Simulation summary

Crystal	Space group	Case	Functional	E_surf of the energetically most favourable (001) termination [J m-2]	Electron work function ϕ of the (001) facet in its energetically favoured termination [eV]
LaZn2Ga2	I4/mmm, no. 139	face: (0 0 1)	r2SCAN meta-GGA	1.13	2.37